Computed values

1. hydroxylated (101) face of α-cristobalite SiO2 with 4.9 OH nm⁻² present as single silanols, band of the O-H stretch of hydrogen-bonded OH bonded to Si (the lower in wavenumber of 2 such; one mode per cell) at the reacting site after the step Si-O-H* + HfCl4 → Si-O-HfCl3* + HCl (earlier: SiCl4 binds at O-H and loses Cl as HCl, then H2O replaces the grafted group's Cl with OH, releasing HCl (three times)), supercell cross-section 1.6 nm²: DFT (PBEsol) (remark: the product may have lower forms) ⟨d⟩ of the stretching bonds 1.009 Å